{"compound": "amorphous InGaZnO4 generated with a cooling rate of 270 K/ps", "system": "hydroxyl's O at interstitial H (charge -1; with two electrons trapped on metals)", "method": "HSE06 ΔSCF on r²SCAN geometries", "remark": "a learned potential made the glass; some sites may ionize in a larger cell; some sites aren't minima in HSE06; most sites include a lasting rearrangement of the glass; most sites are probably less stable than at charge +1", "1-standard-deviation spread of the O 1s XPS chemical shift over 32 sites [eV]": 0.55}
{"compound": "a-In–Ga–Zn–O with cation ratio In:Ga:Zn = 1:4:1", "system": "hydroxyl's O at interstitial H (charge -1; with two electrons trapped on metals)", "method": "HSE06 ΔSCF on r²SCAN geometries", "remark": "a learned potential made the glass; some sites may ionize in a larger cell; some sites include a lasting rearrangement of the glass; most sites are probably less stable than at charge +1", "1-standard-deviation spread of the O 1s XPS chemical shift over 8 sites [eV]": 0.53}
{"compound": "a-In–Ga–Zn–O with cation ratio In:Ga:Zn = 1:2:1", "system": "hydroxyl's O at interstitial H (charge +1)", "method": "r²SCAN ΔSCF", "remark": "a learned potential made the glass; some sites include a lasting rearrangement of the glass", "1-standard-deviation spread of the O 1s XPS chemical shift over 15 sites [eV]": 0.46}
{"compound": "a-InZnO (In:Zn = 1:3)", "system": "O atom (of those within 4 Å) whose 1s level changes most at an O vacancy holding one H (charge +1)", "method": "r²SCAN ΔSCF", "remark": "not checked against measurements; a learned potential made the glass; some sites aren't minima in HSE06; some sites include a lasting rearrangement of the glass", "1-standard-deviation spread of the O 1s XPS chemical shift over 12 sites [eV]": 0.35}
{"compound": "a-In–Ga–Zn–O with cation ratio In:Ga:Zn = 1:3:6", "system": "O atom (of those within 4 Å) whose 1s level changes most at an O vacancy (charge +2)", "method": "r²SCAN ΔSCF", "remark": "not checked against measurements; a learned potential made the glass; some sites aren't minima in HSE06; some sites include a lasting rearrangement of the glass", "1-standard-deviation spread of the O 1s XPS chemical shift over 17 sites [eV]": 0.47}
{"compound": "a-GaZnO (Ga:Zn = 2:1)", "system": "O atom (of those within 4 Å) whose 1s level changes most at an O vacancy (charge +2)", "method": "LAK ΔSCF on r²SCAN geometries", "remark": "not checked against measurements; a learned potential made the glass; some sites include a lasting rearrangement of the glass", "1-standard-deviation spread of the O 1s XPS chemical shift over 6 sites [eV]": 0.39}
{"compound": "a-In–Ga–Zn–O with cation ratio In:Ga:Zn = 3:1:2", "system": "O atom (of those within 4 Å) whose 1s level changes most at interstitial H (charge -1)", "method": "HSE06 ΔSCF on r²SCAN geometries", "remark": "not checked against measurements; a learned potential made the glass; some sites aren't minima in HSE06; some sites include a lasting rearrangement of the glass; most sites probably have a lower form", "1-standard-deviation spread of the O 1s XPS chemical shift over 22 sites [eV]": 0.33}
{"compound": "am-Ga2O3", "system": "hydroxyl's O at an O vacancy holding two H (charge +2)", "method": "HSE06 ΔSCF on r²SCAN geometries", "remark": "a learned potential made the glass", "1-standard-deviation spread of the O 1s XPS chemical shift over 4 sites [eV]": 0.24}
{"compound": "amorphous In-Ga-Zn oxide (In:Ga:Zn = 2:1:3)", "system": "O atom (of those within 4 Å) whose 1s level changes most at an O vacancy (charge +2)", "method": "r²SCAN ΔSCF", "remark": "not checked against measurements; a learned potential made the glass; some sites include a lasting rearrangement of the glass", "1-standard-deviation spread of the O 1s XPS chemical shift over 8 sites [eV]": 0.47}
{"compound": "a-In–Ga–Zn–O with cation ratio In:Ga:Zn = 4:1:1", "system": "O atom (of those within 4 Å) whose 1s level changes most at an O vacancy holding one H (charge -1; with two electrons trapped on metals)", "method": "r²SCAN ΔSCF", "remark": "not checked against measurements; a learned potential made the glass; most sites may ionize in a larger cell; some sites aren't minima in HSE06; some sites include a lasting rearrangement of the glass; most sites are probably less stable than at charge +1", "1-standard-deviation spread of the O 1s XPS chemical shift over 10 sites [eV]": 0.31}
{"compound": "a-InGaO (In:Ga = 3:1)", "system": "hydroxyl's O at interstitial H (charge +1)", "method": "r²SCAN ΔSCF", "remark": "a learned potential made the glass; some sites aren't minima in HSE06; some sites include a lasting rearrangement of the glass", "1-standard-deviation spread of the O 1s XPS chemical shift over 16 sites [eV]": 0.30}
{"compound": "a-In–Ga–Zn–O with cation ratio In:Ga:Zn = 1:3:2", "system": "O atom (of those within 4 Å) whose 1s level changes most at an O vacancy holding one H (charge -1; with two electrons trapped on metals)", "method": "r²SCAN ΔSCF", "remark": "not checked against measurements; a learned potential made the glass; some sites may ionize in a larger cell; some sites aren't minima in HSE06; some sites include a lasting rearrangement of the glass; most sites are probably less stable than at charge +1", "1-standard-deviation spread of the O 1s XPS chemical shift over 17 sites [eV]": 0.47}
{"compound": "a-In–Ga–Zn–O with cation ratio In:Ga:Zn = 3:2:1", "system": "O atom (of those within 4 Å) whose 1s level changes most at an O vacancy holding one H (charge -1; with two electrons trapped on metals)", "method": "LAK ΔSCF on r²SCAN geometries", "remark": "not checked against measurements; a learned potential made the glass; most sites may ionize in a larger cell; some sites include a lasting rearrangement of the glass; most sites are probably less stable than at charge +1", "1-standard-deviation spread of the O 1s XPS chemical shift over 6 sites [eV]": 0.35}
{"compound": "a-InGaO (In:Ga = 1:1)", "system": "O atom (of those within 4 Å) whose 1s level changes most at an O vacancy (charge +2)", "method": "LAK ΔSCF on r²SCAN geometries", "remark": "not checked against measurements; a learned potential made the glass; some sites include a lasting rearrangement of the glass", "1-standard-deviation spread of the O 1s XPS chemical shift over 16 sites [eV]": 0.58}
{"compound": "a-InZnO (In:Zn = 1:1)", "system": "O atom (of those within 4 Å) whose 1s level changes most at interstitial H (charge -1)", "method": "HSE06 ΔSCF on r²SCAN geometries", "remark": "not checked against measurements; a learned potential made the glass; some sites may ionize in a larger cell; some sites include a lasting rearrangement of the glass; most sites probably have a lower form", "1-standard-deviation spread of the O 1s XPS chemical shift over 16 sites [eV]": 0.33}
{"compound": "a-InGaO (In:Ga = 1:5)", "system": "O atom (of those within 4 Å) whose 1s level changes most at an O vacancy holding one H (charge +1)", "method": "LAK ΔSCF on r²SCAN geometries", "remark": "not checked against measurements; a learned potential made the glass; some sites include a lasting rearrangement of the glass", "1-standard-deviation spread of the O 1s XPS chemical shift over 6 sites [eV]": 0.41}
{"compound": "a-InZnO (In:Zn = 1:2)", "system": "O atom (of those within 4 Å) whose 1s level changes most at an O vacancy holding one H (charge +1)", "method": "r²SCAN ΔSCF", "remark": "not checked against measurements; a learned potential made the glass; some sites include a lasting rearrangement of the glass", "1-standard-deviation spread of the O 1s XPS chemical shift over 6 sites [eV]": 0.23}
{"compound": "a-In–Ga–Zn–O with cation ratio In:Ga:Zn = 5:1:3", "system": "O atom (of those within 4 Å) whose 1s level changes most at interstitial H (charge -1)", "method": "r²SCAN ΔSCF", "remark": "not checked against measurements; a learned potential made the glass; some sites include a lasting rearrangement of the glass; most sites probably have a lower form", "1-standard-deviation spread of the O 1s XPS chemical shift over 16 sites [eV]": 0.37}
{"compound": "a-In–Ga–Zn–O with cation ratio In:Ga:Zn = 2:2:1", "system": "O atom (of those within 4 Å) whose 1s level changes most at interstitial H (charge -1)", "method": "HSE06 ΔSCF on r²SCAN geometries", "remark": "not checked against measurements; a learned potential made the glass; some sites aren't minima in HSE06; some sites include a lasting rearrangement of the glass; most sites probably have a lower form", "1-standard-deviation spread of the O 1s XPS chemical shift over 32 sites [eV]": 0.46}
{"compound": "a-In–Ga–Zn–O with cation ratio In:Ga:Zn = 4:2:3", "system": "hydroxyl's O at interstitial H (charge -1; with two electrons trapped on metals)", "method": "LAK ΔSCF on r²SCAN geometries", "remark": "a learned potential made the glass; most sites may ionize in a larger cell; some sites include a lasting rearrangement of the glass; most sites are probably less stable than at charge +1", "1-standard-deviation spread of the O 1s XPS chemical shift over 23 sites [eV]": 0.40}
{"compound": "a-InZnO (In:Zn = 2:1)", "system": "O atom (of those within 4 Å) whose 1s level changes most at an O vacancy holding one H (charge +1)", "method": "HSE06 ΔSCF on r²SCAN geometries", "remark": "not checked against measurements; a learned potential made the glass; some sites include a lasting rearrangement of the glass", "1-standard-deviation spread of the O 1s XPS chemical shift over 6 sites [eV]": 0.32}
{"compound": "a-InGaO (In:Ga = 1:2)", "system": "O atom (of those within 4 Å) whose 1s level changes most at an O vacancy (charge +2)", "method": "HSE06 ΔSCF on r²SCAN geometries", "remark": "not checked against measurements; a learned potential made the glass; some sites include a lasting rearrangement of the glass", "1-standard-deviation spread of the O 1s XPS chemical shift over 8 sites [eV]": 0.53}
{"compound": "a-In–Ga–Zn–O with cation ratio In:Ga:Zn = 1:1:2", "system": "O atom (of those within 4 Å) whose 1s level changes most at an O vacancy holding one H (charge -1; with two electrons trapped on metals)", "method": "HSE06 ΔSCF on r²SCAN geometries", "remark": "not checked against measurements; a learned potential made the glass; most sites may ionize in a larger cell; most sites include a lasting rearrangement of the glass; most sites are probably less stable than at charge +1", "1-standard-deviation spread of the O 1s XPS chemical shift over 13 sites [eV]": 0.68}
{"compound": "a-In–Ga–Zn–O with cation ratio In:Ga:Zn = 5:1:6", "system": "O atom (of those within 4 Å) whose 1s level changes most at an O vacancy holding one H (charge -1; with two electrons trapped on metals)", "method": "r²SCAN ΔSCF", "remark": "not checked against measurements; a learned potential made the glass; most sites may ionize in a larger cell; some sites aren't minima in HSE06; some sites include a lasting rearrangement of the glass; most sites are probably less stable than at charge +1", "1-standard-deviation spread of the O 1s XPS chemical shift over 12 sites [eV]": 0.47}